Simulation summary

| Compound | Space group | System | Theory | Result |
|---|---|---|---|---|
| TiNbZn2 | P4/mmm | neutral H in an interstitial position, 32-atom supercell, referenced to the pure elements | PBEsol | energy of formation -0.45 eV |
| Pb7SnS6Se2 | P2/m | - | r2SCAN | lattice parameter a 7.358 Å; unit-cell parameter b 4.249 Å; c-axis lattice parameter 14.09 Å |